Relaxed structures from a DFT study of C on Si's site near the interface of SiO2 on 4H-SiC(11-20)

They can include metastable forms and reference structures, such as a clean host or a free molecule. Learned potentials proposed many of the starting structures, and made any amorphous part.

A periodic cell (C161H8O114Si211, charge +1, net moment 1 μB), relaxed in HSE06:
494
Lattice="10.6618 10.0772 0 -10.6618 10.0772 0 0.455 0.5969 26.1351" pbc="T T T"
C -2.56 12.19 0.544
C 8.106 12.191 0.542
C -4.248 9.519 0.622
C 6.416 9.519 0.62
Si -7.863 10.23 0.634
Si 2.799 10.229 0.631
C -7.836 12.153 0.598
C 2.825 12.152 0.596
Si 4.572 5.187 0.737
C -6.112 7.076 0.668
C 4.55 7.075 0.666
Si -4.32 7.62 0.676
Si 6.342 7.619 0.675
Si -2.547 10.287 0.73
Si 8.117 10.287 0.729
Si 4.572 15.265 0.736
Si 1.023 2.635 0.776
C 0.935 4.531 0.794
C -4.326 4.595 0.837
Si -0.739 5.352 0.803
C -0.612 7.221 0.753
C -9.584 9.513 0.761
C 1.078 9.513 0.759
Si 1.023 12.712 0.779
Si -4.332 12.802 0.787
Si 6.332 12.803 0.783
C 0.934 14.608 0.794
C -4.326 14.672 0.841
Si -0.74 15.429 0.804
C -0.612 17.298 0.751
Si 1.175 7.669 0.901
Si 1.175 17.747 0.902
Si -1.641 2.728 2.148
Si -1.642 12.804 2.149
Si 0.126 0.17 2.232
C -3.391 7.107 2.234
C 7.271 7.106 2.233
Si -1.616 7.771 2.244
C -6.989 9.615 2.206
C 3.673 9.615 2.202
C -1.649 9.657 2.242
C 9.015 9.657 2.241
Si -5.214 10.224 2.17
Si 0.125 10.247 2.231
Si 5.448 10.224 2.166
Si -6.965 12.743 2.196
Si 3.697 12.743 2.193
Si -1.615 17.848 2.242
C 0.119 2.054 2.269
C 3.684 4.55 2.255
C -1.634 4.619 2.283
Si -3.411 5.224 2.323
Si 1.912 5.16 2.3
Si -6.943 7.712 2.257
Si 3.718 7.711 2.255
C -5.202 12.112 2.273
C 0.118 12.131 2.271
C 5.461 12.112 2.268
C 3.684 14.627 2.253
C -1.635 14.696 2.284
Si 1.912 15.237 2.3
Si -3.411 15.3 2.326
C 1.984 7.031 2.383
C 1.985 17.108 2.384
C -4.306 9.616 3.735
C 6.356 9.615 3.73
C -7.869 12.135 3.75
C 2.792 12.135 3.746
C -2.53 12.164 3.731
C 8.133 12.164 3.729
Si 1.012 2.679 3.8
C -4.313 4.571 3.824
C 1.017 4.56 3.829
Si -0.75 5.213 3.815
Si 4.578 5.199 3.79
C -6.049 7.098 3.782
C -0.746 7.114 3.792
C 4.613 7.098 3.78
Si -4.283 7.732 3.773
Si 1.035 7.719 3.829
Si 6.379 7.731 3.769
C -9.634 9.608 3.772
C 1.026 9.609 3.771
Si -7.862 10.243 3.755
Si 2.799 10.243 3.751
Si -2.537 10.272 3.767
Si 8.126 10.272 3.764
Si -4.312 12.758 3.794
Si 1.011 12.756 3.8
Si 6.351 12.758 3.788
C -4.314 14.648 3.83
C 1.016 14.637 3.828
Si -0.751 15.289 3.815
Si 4.578 15.276 3.789
C -0.745 17.191 3.79
Si 1.037 17.796 3.83
Si 0.133 0.167 5.311
C 0.128 2.058 5.332
Si -1.645 2.693 5.295
C -1.643 4.58 5.339
C 3.688 4.572 5.326
Si -3.418 5.209 5.341
Si 1.914 5.203 5.344
C -3.408 7.105 5.318
C 7.255 7.103 5.313
Si -6.961 7.723 5.311
Si -1.638 7.734 5.321
Si 3.699 7.724 5.308
C -6.973 9.613 5.299
C -1.65 9.625 5.308
C 3.687 9.612 5.295
C 9.014 9.624 5.304
Si -5.199 10.244 5.291
Si 0.131 10.245 5.311
Si 5.462 10.244 5.283
C -5.199 12.137 5.329
C 0.126 12.135 5.332
C 5.462 12.136 5.32
Si -6.977 12.76 5.298
Si -1.646 12.769 5.297
Si 3.684 12.76 5.293
C 3.688 14.65 5.324
C -1.644 14.656 5.339
Si -3.419 15.285 5.346
Si 1.914 15.279 5.343
Si -1.637 17.811 5.317
C 1.922 7.098 5.354
C 1.924 17.175 5.354
C -6.075 7.101 6.846
C 4.585 7.1 6.842
Si -4.303 7.729 6.847
Si 6.359 7.728 6.837
C -4.312 9.618 6.841
C 6.35 9.616 6.83
Si -7.863 10.244 6.839
Si 2.795 10.245 6.833
Si -2.537 10.25 6.844
Si 8.126 10.251 6.837
C -7.865 12.139 6.842
C -2.537 12.144 6.844
C 2.793 12.139 6.835
C 8.125 12.143 6.84
Si 1.019 2.685 6.864
C -4.308 4.577 6.871
C 1.024 4.574 6.877
Si -0.75 5.21 6.864
Si 4.579 5.206 6.857
C -0.748 7.106 6.858
Si 1.027 7.727 6.869
C -9.64 9.615 6.853
C 1.018 9.616 6.853
Si -4.313 12.764 6.865
Si 1.016 12.763 6.864
Si 6.349 12.765 6.854
C -4.309 14.653 6.884
C 1.022 14.651 6.877
Si -0.75 15.287 6.861
Si 4.58 15.283 6.855
C -0.745 17.183 6.853
Si 1.031 17.804 6.869
C 0.127 2.064 8.408
Si -1.648 2.689 8.382
C -1.639 4.577 8.394
C 3.692 4.574 8.398
Si -3.414 5.21 8.396
Si 1.915 5.207 8.405
C -3.413 7.107 8.386
C 1.917 7.102 8.401
C 7.252 7.104 8.373
Si -6.964 7.725 8.375
Si -1.64 7.73 8.387
Si 3.69 7.726 8.367
C -6.976 9.615 8.381
C -1.651 9.62 8.385
C 3.681 9.614 8.374
C 9.014 9.618 8.377
Si -5.202 10.25 8.384
Si 0.125 10.249 8.389
Si 5.456 10.249 8.366
C -5.201 12.146 8.413
C 0.124 12.143 8.41
C 5.456 12.141 8.392
Si -6.98 12.763 8.379
Si -1.65 12.767 8.385
Si 3.68 12.763 8.371
C -1.641 14.655 8.393
C 3.691 14.652 8.392
Si -3.413 15.288 8.407
Si 1.918 15.284 8.402
C 1.923 17.179 8.4
Si -1.635 17.808 8.378
Si 0.13 20.325 8.387
Si 1.012 2.684 9.95
C -4.299 4.574 9.933
C 1.03 4.572 9.945
Si -0.748 5.206 9.922
Si 4.587 5.209 9.922
C -6.069 7.099 9.901
C -0.745 7.102 9.921
C 4.588 7.1 9.893
Si -4.297 7.732 9.918
Si 1.022 7.729 9.925
Si 6.36 7.736 9.886
C -9.647 9.619 9.93
C -4.32 9.629 9.931
C 1.007 9.621 9.931
C 6.342 9.619 9.906
Si -7.87 10.242 9.917
Si -2.541 10.25 9.919
Si 2.783 10.245 9.907
Si 8.121 10.247 9.907
C -7.871 12.135 9.912
C -2.543 12.145 9.93
C 2.785 12.135 9.901
C 8.118 12.139 9.92
Si 6.344 12.762 9.932
C 1.032 14.654 9.946
Si -0.741 15.287 9.91
Si 4.591 15.281 9.921
C -0.735 17.18 9.911
Si 1.038 17.805 9.926
Si -4.313 12.774 9.954
Si 1.013 12.766 9.95
C -4.298 14.664 9.972
C -3.384 7.104 11.444
C 7.283 7.127 11.411
Si -6.951 7.715 11.428
Si 3.679 7.72 11.402
C 3.669 9.602 11.445
C 9.005 9.618 11.444
Si 5.432 10.248 11.435
Si -6.997 12.752 11.442
Si 3.671 12.753 11.428
C -1.628 14.657 11.446
Si -1.604 17.818 11.436
C 0.108 2.072 11.508
Si -1.664 2.681 11.458
C -1.631 4.57 11.453
C 3.7 4.558 11.46
Si -3.406 5.204 11.461
Si 1.916 5.206 11.477
C 1.916 7.097 11.454
Si -1.616 7.734 11.457
C -6.982 9.611 11.46
C -1.66 9.625 11.457
Si -5.216 10.269 11.472
Si 0.116 10.257 11.472
C 5.445 12.135 11.476
C -5.205 12.187 11.524
C 0.11 12.159 11.519
Si -1.659 12.77 11.46
C 3.711 14.635 11.455
Si -3.38 15.331 11.477
Si 1.953 15.284 11.467
C 1.935 17.178 11.457
Si 0.118 20.329 11.466
C -6.01 7.035 12.9
C 4.616 7.044 12.874
Si 6.346 7.741 12.88
C -7.937 12.103 12.918
C 2.743 12.102 12.908
Si -0.662 15.294 12.917
C -4.28 4.56 13.014
C 1.07 4.606 13.048
Si -0.722 5.222 12.964
Si 4.539 5.188 12.993
C -0.713 7.106 12.998
Si -4.279 7.739 12.955
Si 1.062 7.738 13.002
C -4.362 9.636 12.999
C 0.998 9.611 13.002
C 6.292 9.611 12.973
Si -7.906 10.222 12.991
Si -2.585 10.227 12.987
Si 2.762 10.227 12.981
Si 8.073 10.201 12.972
C -2.584 12.138 13
C 8.078 12.099 12.989
Si 6.328 12.751 13.032
C 1.126 14.689 13.044
Si 4.605 15.231 13.001
C -0.708 17.162 12.973
Si 1.079 17.809 13.006
C 0.986 19.681 13.004
Si 0.996 2.7 13.064
Si -4.32 12.804 13.1
Si 1.03 12.789 13.066
C -4.225 14.795 13.145
C -3.892 15.608 14.35
Si -1.701 2.715 14.436
C 7.159 6.962 14.424
Si -6.799 7.687 14.397
Si 3.834 7.683 14.382
Si -7.107 12.659 14.432
Si 3.577 12.662 14.431
Si -1.657 12.763 14.442
C -1.34 14.567 14.437
C -1.631 4.596 14.469
Si -3.378 5.295 14.491
C -3.403 7.157 14.5
C 2.063 7.197 14.523
Si -1.644 7.693 14.522
C -6.954 9.533 14.492
C 3.708 9.516 14.484
C 8.93 9.45 14.45
C -1.676 9.554 14.462
Si 0.041 10.194 14.508
Si 10.651 10.159 14.499
C 2.081 17.282 14.527
Si -1.679 17.655 14.479
C 0.029 1.993 14.586
C 3.701 4.495 14.569
Si 1.961 5.324 14.588
Si -5.218 10.224 14.591
Si 5.441 10.199 14.565
C -5.302 12.141 14.597
C 0.093 12.081 14.601
C 5.364 12.099 14.565
C 3.742 14.564 14.584
Si 2.021 15.4 14.605
H 8.454 9.836 15.358
H -2.162 9.924 15.372
O -4.266 15.169 15.518
H 2.881 12.153 15.629
O 4.73 7.23 15.716
O -5.904 7.275 15.733
H -7.782 12.182 15.654
O 0.953 5.041 15.823
O -0.964 6.907 15.839
O 6.222 9.389 15.777
O -7.63 9.492 15.787
O -4.461 9.467 15.836
O 3.052 9.463 15.79
O -1.03 16.926 15.824
O 0.524 19.498 15.849
O -4.224 4.998 15.852
Si -0.657 5.298 15.906
O 0.552 9.437 15.858
O -5.161 12.81 15.884
O 5.483 12.751 15.857
Si -5.698 14.365 15.928
O 1.027 15.15 15.87
Si -0.587 15.351 15.923
O 0.314 2.395 15.968
Si -4.366 7.819 15.975
Si 6.265 7.76 15.97
Si 1.778 8.392 15.962
O -2.202 12.406 15.959
O 8.439 12.4 15.956
O 0.347 12.483 15.987
Si 5 14.341 15.987
Si 1.777 18.479 15.957
Si -0.989 2.787 16.931
Si -0.966 12.859 16.94
O -1.066 4.405 17.203
O -1.045 14.478 17.214
O 1.669 7.599 17.348
O 1.658 17.689 17.347
O 4.546 4.707 17.4
O 6.933 7.429 17.407
O -3.715 7.487 17.423
O 4.369 14.664 17.419
O -0.983 2.06 18.333
O -0.979 12.126 18.338
Si -3.498 8.107 18.921
Si 7.16 8.079 18.904
Si 1.71 17.888 18.948
Si 1.713 7.803 18.95
O 8.591 8.843 18.959
O -2.069 8.877 18.984
Si -6.065 14.398 18.975
Si 4.547 14.378 18.992
O 5.846 8.996 19.109
O -7.395 8.113 19.228
O 3.272 8.1 19.231
O -4.812 9.02 19.151
O -6.712 12.962 19.218
O 0.598 8.908 19.337
O 3.942 12.946 19.326
O 0.592 18.995 19.33
O -4.52 14.387 19.396
O 6.109 14.393 19.37
O -6.848 10.5 19.592
O 3.82 10.482 19.623
O 3.772 5.386 19.832
O 1.405 6.476 19.827
O 1.396 16.564 19.832
Si -1.341 2.12 19.905
Si 4.418 9.033 19.859
Si -6.257 9.052 19.863
Si -1.326 12.19 19.913
O 3.76 15.472 19.852
Si -0.844 9.208 20.01
Si -0.854 19.282 19.993
O 7.199 7.048 20.134
O -3.449 7.061 20.138
O 7.778 12.556 20.146
O 1.733 1.967 20.249
Si -7.33 11.866 20.213
O -2.87 12.54 20.161
Si 3.318 11.829 20.274
O 1.719 12.012 20.285
O 9.655 10.735 20.445
O -0.972 10.739 20.468
O -0.462 3.197 20.718
O -0.459 13.285 20.712
Si -3.75 13.775 20.682
Si 6.873 13.778 20.658
Si 2.491 5.713 20.764
Si 2.477 15.796 20.774
Si 1.022 2.975 21.295
O 1.803 4.385 21.346
O -2.935 4.87 21.35
Si 1.016 13.05 21.306
O -2.889 14.952 21.349
O -0.94 8.415 21.402
O 4.612 8.645 21.411
O -6.098 8.675 21.422
O 1.796 14.461 21.352
O -0.944 18.495 21.39
Si -3.488 6.359 21.593
Si -3.473 16.43 21.597
O -6.903 11.925 21.765
O 3.727 11.861 21.831
O -4.801 13.331 21.795
O 5.814 13.309 21.756
O 3.039 6.606 22
O 3.016 16.694 22.013
O -5.009 6.393 22.154
O 5.671 6.365 22.167
Si -6.265 7.386 22.386
Si 4.42 7.369 22.386
O -2.557 7.015 22.735
Si -5.643 12.3 22.682
Si 5.01 12.288 22.691
O -2.548 17.099 22.734
O 1.034 2.331 22.787
Si -1.676 8.362 22.832
O 1.017 12.408 22.797
Si -1.667 18.446 22.827
O -4.762 11.008 23.013
O 5.912 11.01 23.017
O 8 9.59 23.149
O -2.671 9.586 23.152
O -6.272 7.893 23.915
O 4.394 7.887 23.911
Si -3.469 10.742 23.948
Si 7.203 10.745 23.95
O -0.533 8.284 23.981
O -2.584 12.102 23.963
O 8.088 12.103 23.963
O -6.134 12.981 24.048
O -0.523 18.367 23.974
O -0.616 3.769 24.068
O 4.542 12.993 24.053
O -0.623 13.847 24.076
Si 0.867 3.142 24.174
Si 0.86 13.22 24.182
O 2.227 4.032 24.364
O 2.226 14.104 24.365
O -3.063 4.556 24.466
O -3.068 14.633 24.469
Si -2.008 3.304 24.775
Si -2.015 13.378 24.778
Si 3.64 3.667 25.14
Si 3.641 13.746 25.14
Si -6.705 8.347 25.391
Si 3.958 8.344 25.387
Si -0.361 8.977 25.422
O -4.18 10.469 25.406
O 6.487 10.469 25.405
Si -0.358 19.055 25.42
Si -2.889 5.787 25.533
O -3.21 7.406 25.49
O 7.449 7.405 25.488
O -6.792 9.982 25.5
O 3.871 9.981 25.497
O -1.514 10.108 25.548
O 9.149 10.107 25.547
Si -2.891 15.863 25.536
O 0.772 2.453 25.641
O 4.324 5.088 25.555
O 0.964 9.951 25.554
O 0.767 12.53 25.647
O 4.319 15.169 25.556
O 0.966 20.03 25.555
O -1.282 5.639 25.706
O 2.472 7.741 25.719
O -1.284 15.718 25.707
O 2.471 17.818 25.721
H -4.651 12.963 25.758
H 6.016 12.963 25.753
H 1.914 5.527 26.059
H 1.913 15.604 26.059

A periodic cell (C161H8O114Si211), relaxed in HSE06:
494
Lattice="10.6618 10.0772 0 -10.6618 10.0772 0 0.455 0.5969 26.1351" pbc="T T T"
C -2.561 12.189 0.543
C 8.105 12.191 0.543
C -4.249 9.518 0.622
C 6.416 9.518 0.621
Si -7.864 10.23 0.636
Si 2.8 10.226 0.63
C -7.84 12.153 0.6
C 2.826 12.151 0.595
Si 4.572 5.186 0.736
C -6.112 7.076 0.669
C 4.548 7.074 0.661
Si -4.32 7.619 0.678
Si 6.342 7.619 0.674
Si -2.548 10.286 0.731
Si 8.117 10.286 0.731
Si 4.572 15.265 0.738
C -0.612 17.298 0.75
Si 1.02 2.634 0.777
C 0.933 4.53 0.796
C -4.326 4.595 0.839
Si -0.74 5.351 0.806
C -0.613 7.22 0.753
C -9.584 9.513 0.763
C 1.078 9.512 0.759
Si 1.023 12.711 0.778
Si -4.333 12.802 0.785
Si 6.331 12.802 0.785
C 0.935 14.607 0.793
C -4.326 14.671 0.839
Si -0.74 15.429 0.803
Si 1.175 7.668 0.9
Si 1.174 17.747 0.903
Si -1.643 12.804 2.149
Si 0.125 0.169 2.235
Si -1.642 2.727 2.151
C -3.391 7.106 2.235
C 7.27 7.106 2.231
Si -1.616 7.77 2.246
C -6.989 9.615 2.206
C 3.673 9.614 2.201
C -1.649 9.656 2.241
C 9.014 9.656 2.241
Si -5.215 10.223 2.171
Si 0.125 10.246 2.232
Si 5.448 10.223 2.168
Si -6.967 12.743 2.197
Si 3.697 12.742 2.194
Si -1.616 17.847 2.242
C 0.117 2.053 2.269
C 3.683 4.549 2.253
C -1.635 4.618 2.285
Si -3.412 5.223 2.326
Si 1.911 5.159 2.302
Si -6.943 7.711 2.259
Si 3.718 7.71 2.254
C -5.203 12.111 2.27
C 0.118 12.13 2.269
C 5.461 12.111 2.269
C 3.684 14.626 2.254
C -1.635 14.695 2.282
Si 1.912 15.236 2.3
Si -3.412 15.3 2.325
C 1.983 7.029 2.382
C 1.984 17.107 2.383
C -4.307 9.615 3.733
C 6.355 9.614 3.73
C -7.87 12.134 3.749
C 2.792 12.134 3.746
C -2.53 12.163 3.728
C 8.132 12.164 3.73
Si 1.011 2.678 3.802
C -4.314 4.57 3.826
C 1.016 4.559 3.83
Si -0.751 5.212 3.819
Si 4.577 5.197 3.791
C -6.049 7.097 3.783
C -0.746 7.113 3.792
C 4.612 7.097 3.778
Si -4.283 7.73 3.775
Si 1.036 7.717 3.831
Si 6.379 7.73 3.77
C -9.635 9.608 3.772
C 1.026 9.607 3.77
Si -7.862 10.242 3.757
Si 2.799 10.242 3.753
Si -2.537 10.271 3.768
Si 8.125 10.271 3.767
Si -4.313 12.757 3.792
Si 1.011 12.754 3.8
Si 6.35 12.757 3.792
C -4.314 14.647 3.825
C 1.016 14.636 3.827
Si -0.751 15.289 3.815
Si 4.578 15.275 3.792
C -0.745 17.19 3.789
Si 1.036 17.795 3.831
Si 0.132 0.167 5.314
C 0.127 2.057 5.332
Si -1.646 2.692 5.299
C -1.644 4.579 5.341
C 3.687 4.572 5.325
Si -3.419 5.207 5.346
Si 1.913 5.201 5.347
C -3.408 7.103 5.318
C 7.254 7.103 5.311
Si -6.962 7.722 5.314
Si -1.638 7.732 5.323
Si 3.699 7.722 5.31
C -6.974 9.611 5.299
C -1.65 9.623 5.306
C 3.687 9.611 5.295
C 9.013 9.624 5.304
Si -5.199 10.243 5.292
Si 0.131 10.243 5.312
Si 5.462 10.243 5.287
C -5.201 12.135 5.324
C 0.126 12.133 5.33
C 5.462 12.135 5.322
Si -6.979 12.758 5.3
Si -1.647 12.768 5.296
Si 3.683 12.758 5.297
C 3.687 14.649 5.325
C -1.644 14.655 5.335
Si -3.42 15.283 5.344
Si 1.914 15.278 5.345
Si -1.638 17.81 5.319
C 1.922 7.097 5.353
C 1.924 17.174 5.353
C -6.076 7.099 6.847
C 4.585 7.099 6.841
Si -4.303 7.726 6.85
Si 6.359 7.726 6.84
C -4.312 9.615 6.837
C 6.35 9.615 6.831
Si -7.864 10.244 6.842
Si -2.536 10.248 6.844
Si 2.796 10.243 6.838
Si 8.126 10.249 6.842
C -7.868 12.138 6.84
C -2.538 12.142 6.839
C 2.793 12.137 6.836
C 8.125 12.143 6.842
Si 1.017 2.685 6.869
C -4.309 4.574 6.874
C 1.023 4.573 6.879
Si -0.752 5.208 6.869
Si 4.579 5.204 6.859
C -0.748 7.104 6.858
Si 1.028 7.725 6.873
C -9.641 9.615 6.853
C 1.019 9.614 6.852
Si -4.314 12.762 6.861
Si 1.016 12.762 6.865
Si 6.347 12.762 6.86
C -4.31 14.651 6.875
C 1.022 14.65 6.874
Si -0.751 15.286 6.861
Si 4.579 15.281 6.861
C -0.745 17.182 6.852
Si 1.03 17.803 6.871
C 0.126 2.065 8.41
Si -1.65 2.689 8.388
C -1.641 4.577 8.399
C 3.691 4.573 8.396
Si -3.418 5.207 8.405
Si 1.917 5.206 8.41
C -3.413 7.103 8.386
C 1.919 7.101 8.401
C 7.252 7.103 8.371
Si -6.966 7.724 8.38
Si -1.639 7.727 8.391
Si 3.694 7.723 8.373
C -6.977 9.613 8.381
C -1.65 9.616 8.382
C 3.682 9.612 8.376
C 9.014 9.618 8.377
Si -5.203 10.246 8.382
Si 0.126 10.247 8.39
Si 5.457 10.245 8.374
C -5.204 12.141 8.4
C 0.124 12.14 8.405
C 5.456 12.139 8.396
Si -6.981 12.762 8.382
Si -1.651 12.766 8.383
Si 3.679 12.761 8.378
C 3.689 14.649 8.395
C -1.641 14.654 8.387
Si -3.415 15.286 8.402
Si 1.916 15.283 8.404
C 1.922 17.179 8.399
Si -1.636 17.806 8.382
Si 0.129 20.326 8.392
C -4.308 4.571 9.941
Si -0.744 5.206 9.928
Si 4.588 5.205 9.928
C -6.071 7.096 9.904
C -0.741 7.101 9.922
C 4.591 7.098 9.893
Si -4.299 7.728 9.92
Si 1.029 7.727 9.932
Si 6.366 7.728 9.898
C -9.647 9.621 9.931
C -4.319 9.622 9.925
C 1.009 9.619 9.93
C 6.343 9.616 9.909
Si -7.87 10.244 9.921
Si -2.542 10.247 9.918
Si 2.786 10.241 9.915
Si 8.12 10.247 9.912
C -7.871 12.137 9.912
C -2.545 12.141 9.919
C 2.783 12.133 9.904
C 8.116 12.141 9.924
Si -4.317 12.768 9.942
Si 1.01 12.765 9.949
Si 6.339 12.759 9.942
C -4.301 14.655 9.948
C 1.027 14.652 9.937
Si -0.743 15.286 9.911
Si 4.578 15.278 9.934
C -0.735 17.181 9.909
Si 1.035 17.807 9.929
Si 1.015 2.688 9.956
C 1.036 4.576 9.952
C -3.385 7.101 11.445
C 7.288 7.107 11.408
Si -6.957 7.714 11.432
Si 3.698 7.714 11.417
C 9.008 9.623 11.442
Si 5.439 10.237 11.45
Si 3.658 12.75 11.44
Si -6.99 12.762 11.445
C -1.628 14.653 11.43
Si -1.608 17.816 11.44
C 0.111 2.078 11.513
Si -1.662 2.686 11.463
C -1.63 4.574 11.458
C 3.721 4.565 11.472
Si -3.411 5.202 11.47
Si 1.941 5.209 11.487
C 1.926 7.103 11.459
Si -1.614 7.733 11.458
C -6.983 9.609 11.46
C -1.659 9.62 11.452
C 3.672 9.601 11.451
Si -5.218 10.264 11.465
Si 0.117 10.258 11.47
C 5.437 12.132 11.485
C -5.209 12.171 11.498
C 0.105 12.156 11.507
Si -1.663 12.768 11.452
C 3.682 14.634 11.468
Si -3.388 15.297 11.468
Si 1.913 15.286 11.476
C 1.931 17.18 11.456
Si 0.12 20.333 11.47
C -6.016 7.03 12.903
C 4.642 7.041 12.877
Si 6.385 7.696 12.921
C -7.922 12.115 12.927
C 2.718 12.107 12.918
Si -0.709 5.227 12.968
Si 4.634 5.178 13.012
C -0.709 7.111 12.997
Si -4.282 7.736 12.955
Si 1.069 7.747 13.008
C -4.361 9.628 12.991
C 0.992 9.627 13.007
C 6.309 9.596 12.974
Si -7.9 10.234 12.995
Si -2.584 10.227 12.983
Si 2.762 10.227 12.991
Si 8.076 10.213 12.971
C -2.584 12.121 12.977
C 8.077 12.112 12.99
Si 6.322 12.75 13.041
C 6.367 14.637 13.023
C 1.041 14.699 13.04
Si 4.581 15.228 13.013
Si -0.764 15.315 12.954
C -0.704 17.19 12.976
Si 1.072 17.816 13.004
C 0.994 19.692 13.006
Si 1.015 2.714 13.068
C 1.087 4.615 13.055
Si -4.311 12.804 13.056
Si 0.997 12.807 13.062
C -4.185 14.738 13.111
Si -1.692 2.724 14.434
Si -6.808 7.68 14.4
Si 3.858 7.668 14.383
C 8.952 9.514 14.448
Si -7.075 12.689 14.444
Si 3.562 12.651 14.44
Si -1.757 12.861 14.428
C -1.851 14.776 14.418
C -3.388 15.395 14.366
C -3.397 17.02 14.412
C -1.627 4.606 14.471
Si -3.382 5.295 14.493
C -3.401 7.156 14.499
C 2.073 7.21 14.524
Si -1.641 7.699 14.52
C -6.952 9.525 14.49
C 3.722 9.508 14.485
C -1.681 9.556 14.463
Si 0.015 10.243 14.499
Si 10.669 10.189 14.501
C 2.069 17.276 14.531
Si -1.675 17.729 14.483
C 0.044 2.017 14.586
C 3.756 4.513 14.578
Si 2.005 5.33 14.595
Si -5.216 10.227 14.579
Si 5.463 10.173 14.57
C -5.284 12.132 14.568
C 5.356 12.089 14.573
C 0.007 12.162 14.586
C 3.695 14.56 14.595
Si 1.939 15.396 14.589
H -2.179 9.932 15.364
H 8.466 9.893 15.353
H 2.867 12.136 15.636
H -7.766 12.19 15.649
O -4.068 15.081 15.571
O 4.759 7.192 15.7
O -5.904 7.268 15.733
O 0.818 15.13 15.737
O -4.243 4.997 15.847
O 0.971 5.054 15.819
O -0.953 6.919 15.837
O 6.247 9.331 15.755
O -7.621 9.478 15.79
O -4.463 9.466 15.829
O 0.578 9.5 15.84
O 3.08 9.462 15.8
O -1.022 17.024 15.848
Si -0.637 5.311 15.9
Si 6.319 7.679 15.918
Si 1.783 8.422 15.946
O -2.247 12.424 15.947
O -5.151 12.793 15.856
O 5.462 12.756 15.862
Si -5.537 14.408 15.883
Si -0.788 15.41 15.872
O 0.539 19.525 15.853
O 0.326 2.419 15.97
Si -4.368 7.821 15.968
O 8.448 12.418 15.958
O 0.295 12.514 15.983
Si 4.977 14.345 15.982
Si 1.771 18.48 15.953
Si -0.978 2.808 16.927
Si -1.022 12.892 16.926
O -1.052 4.426 17.203
O -1.141 14.508 17.181
O 1.651 7.632 17.335
O 1.662 17.685 17.343
O 4.641 4.71 17.364
O 6.949 7.4 17.397
O -3.716 7.489 17.42
O 4.362 14.672 17.424
O -0.974 2.08 18.331
O -1.016 12.166 18.332
Si 1.712 7.813 18.934
Si -3.495 8.107 18.913
Si 7.165 8.064 18.876
Si -6.037 14.404 18.927
Si 1.709 17.888 18.941
O 8.59 8.845 18.951
O -2.068 8.881 18.983
Si 4.551 14.385 18.992
O 5.852 8.984 19.094
O -7.398 8.123 19.23
O 3.269 8.111 19.223
O -4.808 9.016 19.156
O -6.711 12.977 19.183
O 0.601 8.914 19.344
O 3.944 12.956 19.334
O 0.592 18.994 19.325
O -4.513 14.379 19.423
O 6.114 14.394 19.37
O -6.83 10.511 19.583
O 3.839 10.489 19.615
O 3.782 5.392 19.779
O 1.411 6.477 19.803
Si 4.427 9.033 19.842
O 1.402 16.565 19.831
Si -1.331 2.127 19.9
Si -6.256 9.059 19.859
Si -1.331 12.204 19.91
O 3.773 15.481 19.859
Si -0.842 9.217 20.005
Si -0.857 19.284 19.981
O -3.44 7.059 20.132
O 7.213 7.051 20.126
O 1.745 1.966 20.239
Si -7.315 11.885 20.186
O -2.871 12.533 20.207
O 7.788 12.561 20.15
Si 3.325 11.828 20.271
O 1.726 12.008 20.284
O 9.661 10.738 20.433
O -0.961 10.751 20.451
O -0.451 3.199 20.719
Si 2.511 5.713 20.723
O -0.451 13.293 20.705
Si -3.744 13.781 20.708
Si 6.878 13.779 20.657
Si 2.483 15.8 20.773
Si 1.039 2.98 21.282
O 1.825 4.387 21.318
Si 1.023 13.051 21.299
O 1.808 14.46 21.348
O -2.936 4.872 21.354
O -0.942 8.431 21.402
O -6.103 8.685 21.423
O 4.617 8.652 21.399
O -2.873 14.961 21.357
O -0.941 18.505 21.385
Si -3.486 6.364 21.589
Si -3.461 16.44 21.588
O -6.885 11.951 21.738
O 3.73 11.858 21.83
O 5.818 13.307 21.756
O -4.781 13.356 21.842
O 3.055 6.601 21.967
O 3.018 16.697 22.016
O -5.006 6.404 22.15
O 5.683 6.376 22.162
Si -6.265 7.394 22.384
Si 4.425 7.372 22.37
O -2.553 7.018 22.731
Si -5.643 12.308 22.684
Si 5.012 12.288 22.689
O -2.542 17.108 22.732
O 1.05 2.345 22.781
Si -1.677 8.367 22.83
O 1.02 12.411 22.793
Si -1.662 18.453 22.821
O -4.769 11.008 23.014
O 5.912 11.01 23.021
O 8.005 9.597 23.15
O -2.677 9.587 23.154
O -6.271 7.897 23.915
O 4.382 7.886 23.899
Si -3.476 10.744 23.947
O -0.535 8.286 23.98
Si 7.205 10.746 23.951
O -2.587 12.101 23.964
O 8.087 12.106 23.965
O -0.519 18.375 23.97
O -0.617 3.767 24.064
O -6.154 12.964 24.054
O 4.542 12.995 24.05
O -0.623 13.844 24.075
Si 0.869 3.148 24.17
Si 0.861 13.22 24.179
O 2.224 4.044 24.368
O 2.226 14.105 24.365
O -3.063 4.557 24.467
O -3.067 14.633 24.468
Si -2.007 3.305 24.777
Si -2.016 13.377 24.777
Si 3.635 3.667 25.143
Si 3.641 13.745 25.14
Si -6.704 8.347 25.392
Si 3.956 8.342 25.38
Si -0.362 8.976 25.423
O -4.182 10.468 25.406
O 6.487 10.469 25.406
Si -0.357 19.056 25.419
Si -2.889 5.787 25.536
O -3.21 7.406 25.491
O 7.45 7.405 25.486
O -6.793 9.983 25.502
O 3.869 9.978 25.493
O -1.515 10.108 25.549
O 9.149 10.108 25.547
Si -2.89 15.864 25.534
O 0.774 2.455 25.636
O 4.326 5.086 25.553
O 0.964 9.95 25.553
O 0.769 12.529 25.644
O 4.32 15.169 25.556
O 0.966 20.032 25.556
O -1.281 5.637 25.708
O 2.47 7.739 25.717
O -1.283 15.719 25.705
O 2.471 17.819 25.721
H -4.65 12.964 25.754
H 6.016 12.964 25.754
H 1.912 5.527 26.061
H 1.914 15.604 26.058
